Calculated properties

formula & system & method & remark & C 1s core-level binding energy (CLBE, from the surface's pre-adsorption vacuum level, aligned to one measured peak) [eV] \\
\hline
OH-terminated α-cristobalite SiO$_2$(101) bearing 4.9 single Si–OH groups per square nanometer & C atom (in C3H10NOSi; bonded to 3 H and Si) of the adsorbed product of the step O-SiMe2(NMe2)* + H2O → O-SiMe(NMe2)(OH)* + CH4 (earlier: SiMe2(NMe2)2 binds at O-H and loses NMe2 as HNMe2), coverage 0.61 × 10¹⁴ cm⁻² & r2SCAN ΔSCF on r2SCAN+rVV10 geometries & its lab check passed, but had no case like this; the product may have lower forms & 290.13 \\